HfGa2-type Al₂Ti, cobalt substituting for aluminum (CoAl) (next to 8 Al and 4 Ti), on 1 of 16 sublattice sites by DFT-LDA → substitution energy 0.4 eV